Calculated properties

* wurtzite AlN with Mg on 16.7% of the cation sites and Hf on 16.7% of the cation sites, stress-free, one quasi-random Al32Mg8Hf8N48 cell, single domain: LDA (remark: not checked against measurements) piezoelectric constant e33 2.58 C/m², piezoelectric constant e31 -0.73 C/m², piezoelectric constant e15 -0.32 C/m², piezoelectric constant e31,f of a clamped film -2.25 C/m²
* wurtzite AlN doped with 8.33% In on the cation sites, single-domain, fully relaxed Al₄₄In₄N₄₈ supercell, one special quasi-random structure: PBEsol (remark: not checked against measurements) piezoelectric constant e33 1.49 C/m², piezoelectric constant e31 -0.63 C/m², piezoelectric constant e15 -0.36 C/m², piezoelectric constant e31,f of a clamped film -1.08 C/m²
* HfO₂:In (Pca2₁, 12.5% cation-site substitution, 3.12% of O sites vacant for charge balance), σ = 0, Hf₂₈In₄O₆₂ SQS (one configuration), monodomain, direction 1 = longest axis, direction 3 = +P defined from the fluorite structure: r2SCAN+rVV10 (remark: not checked against measurements) piezoelectric constant e33 -1.19 C/m², piezoelectric constant e31 -1.35 C/m², piezoelectric constant e32 -1.12 C/m², piezoelectric constant e15 -0.12 C/m², piezoelectric constant e24 0.58 C/m²
* polar orthorhombic (Pca21) Hf0.5Zr0.5O2, (001) film at +2% biaxial strain, one quasi-random Hf16Zr16O64 cell, single domain, axis 1 the long one and 3 along the polarization as counted from fluorite: r2SCAN (remark: not checked against measurements) piezoelectric constant e33 -2.11 C/m², piezoelectric constant e31 -3.43 C/m², piezoelectric constant e32 -2.07 C/m², piezoelectric constant e15 -0.66 C/m², piezoelectric constant e24 0.47 C/m²
* Mg/Ti co-substituted wurtzite GaN with cation-site fractions of 8.33% Mg and 8.33% Ti, (0001) thin film under +2% biaxial strain, one quasirandom Ga₄₀Mg₄Ti₄N₄₈ supercell, monodomain state: PBEsol (remark: not checked against measurements) piezoelectric constant e33 1.33 C/m², piezoelectric constant e31 -0.24 C/m², piezoelectric constant e15 -0.15 C/m², piezoelectric constant e31,f of a clamped film -0.67 C/m²
* Hf₀.₅Zr₀.₅O₂:Sr (Pca2₁, 3.12% cation-site substitution, 1.56% of O sites vacant for charge balance), (001) film, -3% biaxial strain, Zr₁₆Hf₁₅SrO₆₃ SQS cell, single domain, axis 1 = long axis, axis 3 ∥ P (fluorite reference): r2SCAN+rVV10 (remark: not checked against measurements; functionals disagree widely) piezoelectric constant e33 -0.69 C/m²
* wurtzite Al₀.₇₅Sc₀.₂₅N doped with 8.33% Y on the cation sites, (0001) thin film under +1% biaxial strain, one quasirandom Al₃₂Sc₁₂Y₄N₄₈ supercell, monodomain state: PBEsol (remark: not checked against measurements) piezoelectric constant e33 2.84 C/m², piezoelectric constant e31 -0.75 C/m², piezoelectric constant e15 -0.24 C/m², piezoelectric constant e31,f of a clamped film -2.72 C/m²
* Hf₀.₅Zr₀.₅O₂:Yb (Pca2₁, 18.8% cation-site substitution, 4.69% of O sites vacant for charge balance), σ = 0, Hf₁₃Zr₁₃Yb₆O₆₁ SQS (one configuration), monodomain, direction 1 = longest axis, direction 3 = +P defined from the fluorite structure: LDA (remark: not checked against measurements; the polar phase is strongly distorted) piezoelectric constant e33 -0.44 C/m², piezoelectric constant e31 1.44 C/m², piezoelectric constant e32 -0.56 C/m², piezoelectric constant e15 0.33 C/m², piezoelectric constant e24 0.97 C/m²